First-principles data

formula; symmetry; system; functional; remark; result
Zr2TiSnTe8; P2/m; As substituting for Te (next to 1 Sn, 1 Ti and 1 Zr), 1 in 16; DFT-LDA; doubtful: it includes the strain energy of another functional's geometry; substitution energy 0.90 eV
MnNi2Zn; Fm-3m, No. 225; Co dopant on a Ni site, 1 in 16; r²SCAN; -; "DOS within ~0.4 eV of E_F 0.320 states/eV per atom; spin polarisation of the electronic states near the Fermi level 6.11 %; net μ_spin per cell 39.46 μ_B; largest atomic spin magnetic moment 3.696 μ_B"
rutile-type WO2(101) surface; -; 9.4 Å film; r²SCAN; -; DOS within ~0.2 eV of E_F 0.153 states/eV per atom
Ca2In2S5; P-3m1, No. 164; isolated sheet, 1 layer; DFT-LDA; -; calculated direct gap E_g,dir 0.721 eV
La6Sb3As2Te; C2/m; neutral As vacancy, 36-atom cell; TM; -; DOS within ~0.4 eV of E_F 0.386 states/eV per atom
RhCo3(0001) surface; P63/mmc, No. 194; 8.1 Å film; HSE03; doubtful: the cells may be in different spin or electronic states, so their differences needn't come from the stated change; magnetization M 1.73 μB/atom
Fe5Co3PdNi; P4mm, No. 99; -; GGA-PBEsol; -; compression modulus 210 GPa
FeCo5Pd2(11-20) surface; P3m1, No. 156; 5.1 Å film; MACE-MPA-0 (machine-learned potential); -; specific surface energy 1.99 J/m²
Sr2Pt4Si3(100) surface; I-4m2, No. 119; 4.1 Å film; HSE; -; electron work function 3.64 eV
KNaTa2O6; Fm-3m, No. 225; Ca dopant on a Na site, 1 in 4; LMBJ; -; "calculated largest eigenvalue gap in the neighborhood of the Fermi level 3.947 eV; calculated HOMO-LUMO energy gap ΔE_HL 0.000 eV"
AsSeCl; P3m1, No. 156; -; rev-vdW-DF2; -; volume per atom 24.0 A^3/atom
Y8P3S4; C2/m, No. 12; -; DFT-LDA; -; DOS within ~0.4 eV of E_F 0.367 states/eV per atom